Simulation summary

OFR2 run on Si4C3Ge (Pmn21), neutral Ge vacancy, 32-atom cell finished: density of states N(E) averaged over approximately E_F ± 0.4 eV = 0.114 states/eV per atom
DFT-PBEsol run on Ca3Ni7Si2 (C2/m, monoclinic), Y at the Ca position (16-fold site), substitution level 1/9 finished: unit-cell edge length a = 8.850 angstrom, b-axis lattice constant = 5.114 angstrom, c = 8.134 angstrom, ⟨d_NN⟩ (dopant site, 16-fold coordination) = 3.016 angstrom, ΔV/V (per-atom volumes) = -0.226 %
rev-vdW-DF2 run on Sc2Ru3Al (Cmmm), (100) surface, 4.3 Å film (remark: doubtful: it includes the strain energy of another functional's geometry) finished: γ_surf = 2.21 J/m^2
HISS run on Mg3HfAu4 (P4/mmm, tetragonal) finished: computed VBM–CBM gap = 0.00 eV
PET-OMat-S (machine-learned potential) run on CaV3O8 (C2/m) finished: lowest zone-centre optic mode frequency (negative when imaginary) = 76.69 cm⁻¹
revM11 run on cesium lead bromide (Cmcm, orthorhombic) finished: computed VBM–CBM gap = 8.31 eV
DFT-HSE06 run on HfTi3Al2C2 (P3m1, trigonal), neutral vacant Ti site (site 1 of 3), 32-atom host supercell, chemical potentials taken from the elemental phases (remark: doubtful: it includes the strain energy of another functional's geometry) finished: formation energy E_f = 6.56 eV
PET-OMat-S (machine-learned potential) run on RbKNa2Se2 (P4mm, tetragonal) finished: volume per atom = 31.0 Å³ per atom